Simulation summary

compound; space group; system; theory; remark; result
tetragonal HfTiRuCu; P4mm; -; GGA-PBE; -; "DOS near E_F (about ±0.2 eV) 0.839 states/eV per atom; mean Fermi speed 2.967 10⁵ m/s"
Ba2CuO3; Immm; (001) surface, 12.9 Å film; GGA-PBEsol; doubtful; DOS near E_F (about ±0.2 eV) 0.112 states/eV per atom